Simulation summary

We ran DFT-PBE on the ordered Cd0.5Zn0.5Se0.5Te0.5(11-20) surface (P3m1, No. 156) (8.6 Å thick film) and found that its electron affinity is 3.79 eV. We ran r²SCAN+D3(BJ) on a two-dimensional (2D) nanosheet of CdCl2-type cadmium bromide (2-layer) and found that its electron affinity is 3.83 eV. We ran HSE06@PBE on the corundum-type indium(III) oxide(0001) surface (R-3c, No. 167) (9.8 Å thick film) and found that its electron affinity is 4.68 eV. As measured, In2O3 (Ia-3) has an electron affinity of 4.5 eV. We ran PBE+D3 on the ordered MgSn0.5Si0.5N2(100) surface (I-4, No. 82) (9.4 Å thick film) and found that its electron affinity is 4.76 eV. When a sheet of InGaSe2 (C2/m) (4 layers) is calculated with PBE+D3(BJ), the electron affinity is 4.39 eV. When the CaAgAs(11-20) surface (P63/mmc, No. 194) (6.6 Å thick film) is calculated with DFT (r2SCAN), the electron affinity is 4.18 eV. We ran r²SCAN+D3(BJ) on a two-dimensional (2D) nanosheet of ordered InTe0.5Se0.5 (remark: doubtful) and found that its electron affinity is 4.06 eV. We ran HSE06@PBE on the Al4N3F3(100) surface (C2, No. 5) (4.1 Å thick film) and found that its electron affinity is 3.69 eV. We ran PBE+D3(BJ) on the Al3P2As(100) surface (Imm2, No. 44) (5.9 Å thick film) and found that its electron affinity is 5.30 eV. When the tetragonal silicon disulfide(110) surface (I-42d, No. 122) (9.5 Å thick film) is calculated with PBE0@PBE, the electron affinity is 3.58 eV. When the ordered Al0.5In0.5N(110) surface (P4/mmm, No. 123) (8.8 Å thick film) is calculated with revTPSS, the electron affinity is 3.16 eV. We ran HSE06@PBE on a two-dimensional (2D) nanosheet of MoTe4Br (P-1, No. 2) (1L) and found that its electron affinity is 3.81 eV. When the disilicon dinitride oxide(010) surface (Cmc21, No. 36) (8.3 Å thick film) is calculated with DFT (r2SCAN), the electron affinity is 3.28 eV. We ran HSE06@PBE on the (11-20) surface of alpha-GeTe (R3m) (10.4 Å film) and found that its electron affinity is 3.98 eV. Measurements on GeTe (R3m) find an electron affinity of 4.2 eV (2e+20 carriers per cm³, from Al-Al2O3-GeTe junction, tunnelling). When a (100) slab of rutile (titanium dioxide) (11.5 Å thick film) is calculated with hybrid DFT (HSE06), the electron affinity is 4.99 eV. When TiO2 (rutile, P42/mnm) is measured, the electron affinity is 4 eV (single crystal, vacuum-reduced n-type, derived using Au work function 4.9 eV, Au Schottky barrier height). We ran DFT-PBEsol on the tetragonal zirconium dioxide(100) surface (3.6 Å thick film) and found that its electron affinity is 2.64 eV. As measured, ZrO2 (phase not stated) has an electron affinity of 2.4 eV.